1. intermetallic Ti3AuIn2 (P4/mmm, #123): MACE-MPA-0 (machine-learned potential) lowest Γ-point phonon frequency excluding acoustic modes (imaginary reported as negative) 60.19 cm⁻¹
2. RbIF (I4/mmm): r²SCAN enthalpy of formation -2.00 eV atom⁻¹
3. CMn2 (C2/m, #12), uudd state: r²SCAN (remark: doubtful) energy difference ΔE with respect to the FM-initialised solution 35.83 meV per Mn atom
4. intermetallic Mn3Au11 (C2/m, #12): MS-PBEl average DOS within approximately ±0.4 eV of the Fermi level 0.287 states/eV per atom, spin polarization near the Fermi level -4.14 %, largest single-site spin moment (m_max) 4.151 Bohr magnetons
5. Cd4GeSiO8 (P2/m, #10), (010)-plane biaxial strain: +2.4%, cell clamped out of plane: MGGAC conduction-band effective mass 0.20 m₀
6. ordered Cd0.5Zn0.5Se (P3m1, #156): PBEsol+D3(BJ) conduction-band effective mass 0.07 m₀
7. CsMg3ZnPAs2 (Pmm2), -1.5% biaxial strain in the (010) plane, other dimensions held: SCAN0 theoretical VBM–CBM gap 2.52 eV
8. CBrAs (R3m, #160), (0001) biaxial strain, ε = -1.5%: HSE06+D3 conduction-band effective mass 1.14 m₀